[r2SCAN+rVV10] bare Cu(111), reaction Ru(EtCp)(NC4H4) → C11H12NRu* + H* (by C-H scission; Ru(EtCp)(NC4H4) = (ethylcyclopentadienyl)(pyrrolyl)ruthenium) at a full inhibitor layer of butanethiol (bound by BuSH → C4H9S* + ½ H2; 6.1 per nm²), less one molecule per cell,, 1.48 nm² cell: Bader partial charge on the reacting Cu atom in the transition-state structure = 0.17 e, Bader partial charge on the reacting C atom in the transition-state structure = 0.15 e, Bader partial charge on the reacting H atom in the transition-state structure = -0.07 e